First-principles data

| compound | case | method | remark | result |
|---|---|---|---|---|
| slab model of the monoclinic HfO2 (-101) surface (P21/c, free-standing, 8 cation layers) | 3 NH3(ads) per side per cell, cell area 35 Å² | r2SCAN+rVV10 | not checked against measurements; some molecules are loosely bound and turn easily; sensitive to the arrangement of H | bulk-referenced out-of-plane strain between cation planes 1 and 2 (labeled from the higher-vacuum-level side) -3.7 %; bulk-referenced out-of-plane strain between cation planes 2 and 3 (labeled from the higher-vacuum-level side) 1.0 %; bulk-referenced out-of-plane strain between cation planes 3 and 4 (labeled from the higher-vacuum-level side) 0.7 %; bulk-referenced out-of-plane strain between cation planes 4 and 5 (labeled from the higher-vacuum-level side) 0.1 %; bulk-referenced out-of-plane strain between cation planes 5 and 6 (labeled from the higher-vacuum-level side) 0.5 %; bulk-referenced out-of-plane strain between cation planes 6 and 7 (labeled from the higher-vacuum-level side) 1.3 % |
| vacuum-separated ZrO2 (110) slab containing 8 cation planes and constructed from the non-centrosymmetric orthorhombic structure (space group Pca2_1) | top and bottom surfaces each with 1 adsorbed H2O per 37 Å² cell, polar direction c | r2SCAN+rVV10 | not checked against measurements | cation layer 1–2 spacing change vs. bulk (layer 1 at surface, avg. of both sides) -7.7 %; cation layer 2–3 spacing change vs. bulk (layer 1 at surface, avg. of both sides) 3.3 %; cation layer 3–4 spacing change vs. bulk (layer 1 at surface, avg. of both sides) -1.8 %; cation layer 4–5 spacing change vs. bulk (layer 1 at surface, avg. of both sides) 1.1 % |